| compound | case | functional | remark | isotropic ²⁹Si hyperfine coupling a [MHz] | axial ²⁹Si hyperfine coupling b (A∥ = a + 2b) [MHz] |
|---|---|---|---|---|---|
| diamond cubic silicon | S_Si, charge +1, spin 1/2, about C3v symmetry, nucleus: Si with 4 Si at 2.36 to 2.37 Å, 8.06 Å from the atom with the most spin, mean of 3 alike | hybrid DFT (HSE06) | the isotropic part lacks core polarization | -11.4 | -0.35 |